reaction Rh(EtCp)(cod)* → Rh(cyclo[C(CHCH3)CHCHCHCH])(cod)* + H* on Rh(211) precovered with 1.1 (EtCp) per nm², 1.78 nm² cell, cod: 1,5-cyclooctadiene
functional: rev-vdW-DF2
remark: this method missed its lab check on clean surfaces' barriers; an adsorbate's ring lies on the surface, and has nearly left its metal
activation barrier from the adsorbed reactant: 0.67 eV

the reaction HCOOH* → CHOH* + O* on Ru(0001) precovered with 2.0 CH2CHCHCH2 per nm², 1.02 nm² cell
functional: RPBE//rev-vdW-DF2
activation barrier from the adsorbed reactant: 1.00 eV
energy of the transition state less that on the clean surface, both relative to the gas: 0.23 eV

reaction Ir(MeCp)(cod)* → Ir(cyclo[CCH2CH2CHCHCH2CH2CH])(MeCp)* + H* on Ir(111) precovered with 3.7 NH per nm², 1.61 nm² cell, cod: 1,5-cyclooctadiene
functional: r2SCAN+rVV10//rev-vdW-DF2
remark: the same calculation in rev-vdW-DF2 missed its lab check on clean surfaces' barriers; the layer has a lower arrangement that the search missed; the search may have missed a lower arrangement of the layer
activation barrier from the adsorbed reactant: 0.94 eV

the reaction CCO* → CO* + C* on Mo(321) precovered with 18.9 O per nm², 1.11 nm² cell
functional: RPBE//rev-vdW-DF2
remark: the surface itself rearranges; the layer rearranges into a lower form than its reference; an adsorbed state may be short-lived; the layer has a lower arrangement that the search missed; counts from the reactant's rearranged layer; may include a further rebuilding of the surface
activation barrier from the adsorbed reactant: 1.91 eV